We ran r2SCAN ΔSCF on r2SCAN+rVV10 geometries on a C atom (in C9H24NO3Si, which has no bond to the surface; bonded to 3 H and C; one of 3 alike) of reacted (3-aminopropyl)triethoxysilane (turned into C9H24NO3Si (with H from the slab, with no bond to the surface)) on Ru(0001) surface with a monolayer of hydrogen adsorbed at fcc hollow sites (coverage 0.63 per nm²) (remark: not checked against measurements; other products may be lower) and found that its initial-state part of the C 1s shift (relative to C bonded to 3 H and C in gaseous APTES, after adding the adsorbate-free surface's work function) is 1.57 eV.